Compound, Space group, System, Method, Surface energy [J/m²]
InGaS2Te(010) surface, "Imm2, No. 44", 7.5 Å film, r2SCAN, 0.4